{"formula": "hexagonal TiRuC", "sg": "#189", "xc": "PET-MAD-S 1.6 (machine-learned potential)", "energy of formation [eV per atom]": -0.40}
{"formula": "PbSeO3", "case": "two-dimensional (2D) nanosheet", "xc": "DFT (PBEsol)", "mean electron mass [electron masses]": 0.51}
{"formula": "Ba2BiNbO6", "sg": "Amm2", "case": "at 5 GPa", "xc": "DFT (r2SCAN)", "remark": "doubtful: the k-mesh, or the interpolation on it, may be too coarse", "volume [Å³ per atom]": 15.9}
{"formula": "tetragonal Ni6MgAlC2", "sg": "#123", "xc": "DFT (PBEsol)", "density of states within about 0.2 eV of the Fermi level [states/eV per atom]": 0.553}